DFT results

Pa3N4 in I-43d was studied in DFT (r2SCAN) (remark: the magnetic order is undecided), where its maximum local moment m_max equals 0.23 μB, its magnetization equals 0.00 T, its magnitude of the spin polarization at the Fermi level equals 0.00 % and its ferromagnetic stabilization energy relative to the lowest competing magnetic order equals -0.6 meV per magnetic atom.
Au2MoO6C in I-4c2 was studied in r²SCAN+rVV10, where its atomic volume equals 15.9 Å³ per atom.
a Ni2FeGe3(1 2 1) slab in Pnma was studied in DFT (r2SCAN), where its work function Φ equals 4.58 eV.
Within r²SCAN+rVV10, GeWTe3 in P4/nmm is found to have a magnetization M of 0.00 μB/atom.